DFT results

monoclinic HfO2 (space group P21/c, #14), magnesium on the hafnium site complexed with yttrium on the hafnium site by r2SCAN → lowest energy found relative to the nearest pair (charge -3, 4.54 Å apart) -0.06 eV
(0001) AlB2-type CrB2 surface, outermost layer a half-occupied layer of Cr, subsurface 2 B by r2SCAN → moment within spheres of topmost atoms (Cr) 2.61 μB
TlSbO3 (space group R-3, #148) by HSE06 → theoretical layer band gap 4.08 eV
CsYCdSe3 (space group Cmcm, #63), magnesium on the yttrium site by r2SCAN+rVV10 with HSE06 band edges → unpaired electrons (charge +1) 0.00, unpaired electrons (charge 0) 1, unpaired electrons (charge -1) 0.00
(110) CaMgB14 surface (space group Imma, #74), outermost layer a half-occupied layer of Mg, subsurface 2 B by r2SCAN → outer atoms move out from slab middle (Mg) 0.19 Å
(100) SrMgF4 surface (space group Cmcm, #63), outermost layer SrMgF4, subsurface SrMgF4, from the bulk band edges by HSE06 → ionization potential 8.6 eV
orthorhombic SrZrO3 (space group Pnma, #62), niobium on the zirconium site by r2SCAN with HSE06 band edges (remark: further charges may be stable) → unpaired electrons (charge +1) 0.00, unpaired electrons (charge 0) 1, unpaired electrons (charge -1) 2, unpaired electrons (charge -2) 3
(010) Na2PtSe2 surface (space group Cmc21, #36), outermost layer Se, subsurface Na, from the bulk band edges by HSE06 → electron affinity 3.5 eV